DFT results

| compound | case | functional | remark | result |
|---|---|---|---|---|
| (0001) surface of GaN, hydrogen-terminated away from the reaction site | reaction NH3(g) + CH3* → NH2* + CH4(g) (exchange with a surface group; the molecule's H atom bonds to the surface group's C atom, and the rest of the molecule stays on the surface) at a surface Al atom next to Ga, H on three top atoms in four, a neighbouring Ga bears H, 1.05 nm² cell | ωB97M-V//r²SCAN+rVV10 | not checked against measurements | activation barrier (from the adsorbed state) 1.39 eV; transition-state energy (relative to the separated reactants) -0.62 eV; reverse barrier (from the adsorbed products) 0.80 eV |
| NH2/H-terminated AlN(10-10) (one NH2 per surface Al, one H per surface N) | reaction N-H* + AlH3(NEtMe2) → N-AlH2(NEtMe2)* + H2 (first ligand exchange), 0.93 nm² cell | r²SCAN+rVV10 | this method missed its lab check on barriers; a higher saddle may lie on the way | activation barrier (from the adsorbed state) 0.82 eV; transition-state energy (relative to the separated reactants) -0.19 eV; reverse barrier (from the adsorbed products) 0.88 eV |
| SiO2 (amorphous, free surface OH: 1.4 nm⁻²) | etch step (*O)SiF3 + HF(g) + H2O(g) → *OH + H2O(g) + SiF4(g) (HF breaking the last Si-O back bond, with H2O as the proton's relay; once the site has reacted with 2 HF), at the Si that starts bonded to F at 1.56, F at 1.57, F at 1.58 and O at 1.59 Å, whose 1.59 Å bond breaks, 1.45 nm² cell | HSE06-D3(BJ)//r²SCAN+rVV10 | r2SCAN+rVV10 missed its lab check on barriers; one patch of a glass that a learned potential made; one site of one small amorphous model; the surface is metastable, as it has a lower form | activation barrier (from the adsorbed state) 0.51 eV; transition-state energy (relative to the separated reactants) -0.71 eV; reverse barrier (from the adsorbed products) 0.36 eV; overall barrier (largest rise from any state to a later one, desorption included) 1.28 eV |
| Si0.5Ge0.5(100)-(2×1), with one H on each dimer atom | etch step (*Ge)SiF3 + HF(g) + H2O(g) → *GeH + H2O(g) + SiF4(g) (HF breaking the last Si-Ge back bond, with H2O as the proton's relay; once the site has reacted with 2 HF), at a site where one Si atom starts bonded to F at 1.58, F at 1.59, F at 1.59, Ge at 2.37 Å, 1.22 nm² cell | r²SCAN+rVV10 | this method missed its lab check on barriers; a lower path may exist; one random arrangement of the alloy | activation barrier (from the adsorbed state) 1.04 eV; transition-state energy (relative to the separated reactants) 0.17 eV; reverse barrier (from the adsorbed products) 2.08 eV |